Q: What does r²SCAN give for trigonal MgCd<sub>3</sub>Zn<sub>2</sub>Se<sub>6</sub> (space group P3m1, trigonal) (+1.6% biaxial strain in the (11-20) plane)?
A: The strain-induced change in total energy is 3.627 meV atom⁻¹ and the average in-plane stress (tensile positive) is 1.385 GPa.

Q: What does DFT-LDA give for cubic Nb<sub>3</sub>Pd (space group Pm-3n, cubic)?
A: The cell volume per atom is 16 A^3/atom.

Task: estimate the GGA-PBEsol result for rhombohedral K<sub>2</sub>Na<sub>2</sub>HgAs<sub>2</sub> (space group R-3m, rhombohedral).
Answer: lowest zone-center optical phonon frequency (negative if imaginary) 34.84 cm^-1

Task: estimate the r²SCAN+D3(BJ) result for orthorhombic ZnAlNO (space group Pca2<sub>1</sub>, orthorhombic).
Answer: lowest zone-center optical phonon frequency (negative if imaginary) 125.8 cm^-1, mean electronic dielectric constant ε<sub>∞</sub> 4.093 and static refractive index n(0) averaged over directions 2.023

Task: estimate the optB88-vdW result for hexagonal LaNiBi (space group P6<sub>3</sub>/mmc, hexagonal).
Answer: cell volume per atom 25 A^3/atom

Task: estimate the sX-LDA result for orthorhombic BaO<sub>2</sub> (space group Cmcm, orthorhombic).
Answer: calculated direct gap E<sub>g</sub>,dir 4.119 eV

Task: estimate the PBEsol+SOC result for hexagonal RuB (space group P6<sub>3</sub>/mmc, hexagonal) (remark: without LO-TO splitting).
Answer: highest phonon wavenumber at q = 0 (without LO–TO splitting) 559 cm^-1

Task: estimate the GGA-PBEsol result for monoclinic Pt<sub>2</sub>Ge<sub>2</sub>TeS (space group P2<sub>1</sub>, monoclinic) (at 10 GPa).
Answer: calculated direct gap E<sub>g</sub>,dir 0.835 eV

Task: estimate the DFT-LDA result for tetragonal In<sub>4</sub>N<sub>2</sub>PAs (space group I-4, tetragonal).
Answer: cell volume per atom 20 A^3/atom

Task: estimate the GGA-PBEsol result for Ba2AlNbO6 (space group Fm-3m).
Answer: calculated E<sub>g</sub> 3.1 eV

Q: What does PBEsol+DMFT give for trigonal WMoS<sub>3</sub>Se (space group P3m1, trigonal) (+3.6% uniaxial strain along [0001], other dimensions held)?
A: The largest screened d-shell local moment in the paramagnetic phase is 0.037 Bohr magnetons and the largest instantaneous d-shell moment m<sub>inst</sub> is 1.729 Bohr magnetons.

Task: estimate the r²SCAN+rVV10 result for hexagonal MgGeS<sub>2</sub> (space group P6<sub>3</sub>mc, hexagonal).
Answer: hole effective mass (harmonic mean over directions) 0.866 m_e

Q: What does BEEF-vdW give for CdZr2Al (space group P4/mmm)?
A: The calculated E<sub>g</sub> is 0.0 eV.

Q: What does HSE12s give for tetragonal BaSr<sub>3</sub>Hf<sub>4</sub>O<sub>12</sub> (space group P4/mmm, tetragonal) (on the lattice of BaSr3Ti4O12)?
A: The calculated E<sub>g</sub> is 5.8 eV.

Task: estimate the GGA-PBEsol result for Ti2TaRh3 (space group P4/mmm) (remark: without LO-TO splitting).
Answer: highest phonon wavenumber at q = 0 (without LO–TO splitting) 283 cm^-1

Q: What does HSE give for wolframite-type ScNbO<sub>4</sub> (space group P2/c, monoclinic) (+2% uniaxial strain along [001])?
A: The cell volume per atom is 12 A^3/atom.

Q: What does evGW@r²SCAN give for WZ AlAs?
A: The calculated E<sub>g</sub> is 2.7 eV.
Experiment gives AlAs (F-43m) a band gap of 2.16 eV (approximate).

Q: What does r²SCAN give for trigonal NbWTiO<sub>9</sub> (space group P3m1, trigonal) (remark: doubtful)?
A: The mean NN distance is 1.877 Å, the lattice parameter c is 6.747 Å and the average distance from the Ti site to its 6 nearest neighbors is 1.929 Å.

Task: estimate the GGA-PBEsol result for monoclinic Zn<sub>2</sub>Ga<sub>2</sub>Sn<sub>2</sub>Sb<sub>5</sub>As (space group C2, monoclinic).
Answer: D(E) averaged from about 0.4 eV below to about 0.4 eV above E<sub>F</sub> 0.125 states/eV per atom

Task: estimate the rVV10 result for monoclinic W<sub>3</sub>Te<sub>5</sub>O (space group Cm, monoclinic).
Answer: cell volume per atom 25 A^3/atom

Q: What does HSE give for triclinic In<sub>4</sub>Ga<sub>2</sub>As<sub>3</sub>PSb<sub>2</sub> (space group P1, triclinic)?
A: The CBM effective mass is 0.03 m_e.

Q: What does SCAN+rVV10 give for triclinic HgI<sub>2</sub>Br (space group P1, triclinic)?
A: The CBM effective mass is 0.61 m_e.

Task: estimate the MACE-MPA-0+D3(BJ) (machine-learned potential) result for trigonal BaTiAs<sub>2</sub>O<sub>8</sub> (space group P-3, trigonal).
Answer: lowest zone-center optical phonon frequency (negative if imaginary) 63.15 cm^-1

Task: estimate the optB88-vdW result for Fe<sub>2</sub>NiGa inverse Heusler alloy (on the lattice of Fe2NiSi).
Answer: D(E) averaged from about 0.2 eV below to about 0.2 eV above E<sub>F</sub> 0.587 states/eV per atom, mean Fermi velocity ⟨v<sub>F</sub>⟩ 3.471 10⁵ m/s, spin polarisation of the electronic states near the Fermi level -16.03 % and max. atomic spin moment m<sub>s</sub> 2.527 Bohr magnetons